Simulation summary

GeHf2O8Ti (space group #3), neutral vacant Hf site (site 2 of 2), 36 atoms per supercell; SCAN+rVV10; net spin magnetization integrated over the cell: 4 μ_B; largest local magnetic moment (spin contribution): 1.036 μ_B
La6SnBi (space group P4/mmm); r²SCAN+SOC; DOS within ~0.4 eV of EF: 1.188 states/eV per atom
La2Pt4Si3Sn (space group #21), substitutional Ge on the Si site (5-fold site), 1-in-9 replacement; HSE; substitution energy: 0.22 eV
TiAlN2 (space group I-42d), Zn substituting for Al, 1 in 8; r²SCAN; DOS within ~0.4 eV of EF: 0.469 states/eV per atom